DFT results

A neutral C_i center in HgCdC4N4S4 (P1, #1) (28-atom host supercell, chemical potentials taken from the elemental phases) was studied in GGA-PBEsol (remark: doubtful: it relaxed to a cell whose proportions differ from the given one's by over 8%), where its defect formation energy equals 2.5 eV.
A neutral Ni-on-Cu antisite (site 1 of 2) in Ni3Cu4 (I4/mmm) (35-atom cell, Ni-rich) was studied in r²SCAN, where its defect formation energy equals 0.1 eV.
Within GGA-PBEsol, a neutral Zn-on-Pt antisite in BaPtZn (P63/mmc) (36-atom cell, from the pure elements) is found to have a defect formation energy of 1.4 eV.
A neutral Bi vacancy in Bi2AsSe (R-3m) (28-atom cell, from the pure elements) was studied in vdW-DF3-opt2 (remark: doubtful: it includes the strain energy of another functional's geometry), where its defect formation energy equals 0.0 eV.
A neutral V_Zn center (site 3 of 7) in Zn7S5Te2 (Cm, #8) (28-atom host supercell, chemical potentials taken from the elemental phases) was studied in optB88-vdW (remark: doubtful: it includes the strain energy of another functional's geometry), where its defect formation energy equals 2.8 eV.
Within r2SCAN-L, a neutral Sc-on-Pd antisite (next to 4 Ga, 3 Mg and 1 Sc) in MgScPd4Ga2 (R-3m) (32-atom cell, from the pure elements) (remark: doubtful: it includes the strain energy of another functional's geometry) is found to have a defect formation energy of 1.0 eV.
Within PET-MAD-S 1.6 (machine-learned potential), a neutral V_Mo center (next to 2 Mo and 6 W) in Mo5W3 (Im-3m, #229) (W-rich limit, 32-atom supercell) is found to have a defect formation energy of 3.2 eV.
A neutral V_Zr center (8-fold site) in Pb3Zr5As (P6_3/mcm, #193) (36-atom host supercell, chemical potentials taken from the elemental phases) was studied in SevenNet-0 (machine-learned potential), where its defect formation energy equals 1.3 eV.
Within r2SCAN+rVV10, a neutral Sn_Cd center (site 2 of 2) in SnCd3S4 (P4/mmm, #123) (32-atom host supercell, chemical potentials taken from the elemental phases) (remark: doubtful: it includes the strain energy of another functional's geometry) is found to have a defect formation energy of 0.7 eV.
A neutral V_Ga center (site 2 of 2) in Ga4Zr8CN3 (P-3m1, #164) (48-atom host supercell, chemical potentials taken from the elemental phases) was studied in r²SCAN, where its defect formation energy equals 2.8 eV.
A neutral N_i center in Pd4Rh (R-3m, #166) (Pd-rich limit, 35-atom supercell) was studied in optB88-vdW (remark: doubtful: it includes the strain energy of another functional's geometry), where its defect formation energy equals 1.5 eV.
A neutral V_Cs center (8-fold site) in Cs2PSe5 (P-1, #2) (32-atom host supercell, chemical potentials taken from the elemental phases) was studied in LDA (remark: doubtful: it includes the strain energy of another functional's geometry), where its defect formation energy equals 3.8 eV.
A neutral Y vacancy in YRuIrSi2 (I-4m2) (25-atom cell, from the pure elements) was studied in r²SCAN, where its defect formation energy equals 5.0 eV.
A neutral Mo_i center in MnMo6Te6 (C2/m, #12) (26-atom host supercell, chemical potentials taken from the elemental phases) was studied in r2SCAN+rVV10 (remark: not the ground state; doubtful), where its defect formation energy equals 2.8 eV.
Within MACE-MPA-0 (machine-learned potential), a neutral Rh_Mn center (site 3 of 3) in RhMn3La2P4 (P-4m2, #115) (30-atom host supercell, chemical potentials taken from the elemental phases) is found to have a defect formation energy of -0.3 eV.
Within mBEEF, a neutral Mo-on-Ta antisite in TaNb2W4Mo (Pmmm) (32-atom cell, from the pure elements) (remark: doubtful: it includes the strain energy of another functional's geometry) is found to have a defect formation energy of 0.1 eV.